DFT results

At the r²SCAN level, ZnInON (No. 29) shows a band gap pressure coefficient of 16.1 meV/GPa, a computed ∂Eg/∂(ln V) of -2.21 eV, a computed change in the smallest direct energy gap per unit volumetric strain of -2.21 eV and a B of 137 GPa.
At the r²SCAN+U level, RaMn2Am2O7 (No. 139) shows a Fermi-level density of states g(EF) in the presence of SOC of 0.32 per eV per atom.